{"compound": "SrRuIrAs2", "space_group": "I-4m2", "method": "r2SCAN", "remark": "metallic, and in good metals electrons carry most of the heat", "electronic thermal conductivity by Wiedemann Franz at 300 K [W/(m K)]": 14, "bulk over shear modulus": 2.54, "longitudinal sound speed [km/s]": 4.02, "transverse sound speed [km/s]": 2.04, "mean sound speed [km/s]": 2.29, "Debye temperature [K]": 250, "minimum lattice thermal conductivity [W/(m K)]": 0.61}
{"compound": "Nb1 Pt6 Sn1", "space_group": "P4/mmm", "method": "r2SCAN", "remark": "metallic, and in good metals electrons carry most of the heat", "electronic thermal conductivity by Wiedemann Franz at 300 K [W/(m K)]": 11, "bulk over shear modulus": 3.36, "longitudinal sound speed [km/s]": 4.27, "transverse sound speed [km/s]": 1.97, "mean sound speed [km/s]": 2.22, "Debye temperature [K]": 262, "minimum lattice thermal conductivity [W/(m K)]": 0.72}
{"compound": "Al2 In1 Mg1 Sr1", "space_group": "Imm2", "method": "r2SCAN", "remark": "metallic, and in good metals electrons carry most of the heat", "electronic thermal conductivity by Wiedemann Franz at 300 K [W/(m K)]": 48, "bulk over shear modulus": 1.30, "longitudinal sound speed [km/s]": 5.13, "transverse sound speed [km/s]": 3.16, "mean sound speed [km/s]": 3.48, "Debye temperature [K]": 355, "minimum lattice thermal conductivity [W/(m K)]": 0.75}
{"compound": "Ag3 Al5", "space_group": "Cm", "method": "r2SCAN", "remark": "metallic, and in good metals electrons carry most of the heat", "electronic thermal conductivity by Wiedemann Franz at 300 K [W/(m K)]": 100, "bulk over shear modulus": 2.36, "longitudinal sound speed [km/s]": 5.21, "transverse sound speed [km/s]": 2.71, "mean sound speed [km/s]": 3.03, "Debye temperature [K]": 356, "minimum lattice thermal conductivity [W/(m K)]": 0.92}
{"compound": "La2 Ni1 P2 Pt1", "space_group": "P-6m2", "method": "r2SCAN", "remark": "metallic, and in good metals electrons carry most of the heat", "electronic thermal conductivity by Wiedemann Franz at 300 K [W/(m K)]": 18, "bulk over shear modulus": 2.41, "longitudinal sound speed [km/s]": 4.76, "transverse sound speed [km/s]": 2.46, "mean sound speed [km/s]": 2.76, "Debye temperature [K]": 301, "minimum lattice thermal conductivity [W/(m K)]": 0.72}
{"compound": "Al1 Ga6 La1", "space_group": "P4/mmm", "method": "r2SCAN", "remark": "metallic, and in good metals electrons carry most of the heat", "electronic thermal conductivity by Wiedemann Franz at 300 K [W/(m K)]": 39, "bulk over shear modulus": 3.25, "longitudinal sound speed [km/s]": 4.06, "transverse sound speed [km/s]": 1.90, "mean sound speed [km/s]": 2.14, "Debye temperature [K]": 234, "minimum lattice thermal conductivity [W/(m K)]": 0.59}
{"compound": "ThSi (thorium monosilicide)", "space_group": "Pnma", "method": "r2SCAN", "remark": "metallic, and in good metals electrons carry most of the heat", "electronic thermal conductivity by Wiedemann Franz at 300 K [W/(m K)]": 12, "bulk over shear modulus": 2.68, "longitudinal sound speed [km/s]": 4.08, "transverse sound speed [km/s]": 2.04, "mean sound speed [km/s]": 2.29, "Debye temperature [K]": 235, "minimum lattice thermal conductivity [W/(m K)]": 0.54}
{"compound": "BaAg2Al3", "space_group": "P6/mmm", "method": "r2SCAN", "remark": "metallic, and in good metals electrons carry most of the heat", "electronic thermal conductivity by Wiedemann Franz at 300 K [W/(m K)]": 44, "bulk over shear modulus": 1.66, "longitudinal sound speed [km/s]": 4.69, "transverse sound speed [km/s]": 2.71, "mean sound speed [km/s]": 3.01, "Debye temperature [K]": 323, "minimum lattice thermal conductivity [W/(m K)]": 0.73}
{"compound": "Fe1 Ni7", "space_group": "Fm-3m", "method": "r2SCAN", "remark": "metallic, and in good metals electrons carry most of the heat", "electronic thermal conductivity by Wiedemann Franz at 300 K (PBEsol) [W/(m K)]": 370, "bulk over shear modulus": 2.08, "longitudinal sound speed [km/s]": 6.23, "transverse sound speed [km/s]": 3.37, "mean sound speed [km/s]": 3.77, "Debye temperature [K]": 509, "minimum lattice thermal conductivity [W/(m K)]": 1.5}
{"compound": "HfNb2C2", "space_group": "Immm", "method": "r2SCAN", "remark": "metallic, and in good metals electrons carry most of the heat", "electronic thermal conductivity by Wiedemann Franz at 300 K [W/(m K)]": 43, "bulk over shear modulus": 1.55, "longitudinal sound speed [km/s]": 6.55, "transverse sound speed [km/s]": 3.86, "mean sound speed [km/s]": 4.27, "Debye temperature [K]": 529, "minimum lattice thermal conductivity [W/(m K)]": 1.4}
{"compound": "Cu2 Ga2 Sc1 Y1", "space_group": "P-3m1", "method": "r2SCAN", "remark": "metallic, and in good metals electrons carry most of the heat", "electronic thermal conductivity by Wiedemann Franz at 300 K (PBEsol) [W/(m K)]": 28, "bulk over shear modulus": 1.52, "longitudinal sound speed [km/s]": 5.38, "transverse sound speed [km/s]": 3.19, "mean sound speed [km/s]": 3.53, "Debye temperature [K]": 403, "minimum lattice thermal conductivity [W/(m K)]": 0.96}
{"compound": "Fe8Ni", "space_group": "I4/mmm", "method": "r2SCAN", "remark": "metallic, and in good metals electrons carry most of the heat", "electronic thermal conductivity by Wiedemann Franz at 300 K (PBEsol) [W/(m K)]": 76, "bulk over shear modulus": 2.25, "longitudinal sound speed [km/s]": 6.07, "transverse sound speed [km/s]": 3.20, "mean sound speed [km/s]": 3.58, "Debye temperature [K]": 471, "minimum lattice thermal conductivity [W/(m K)]": 1.4}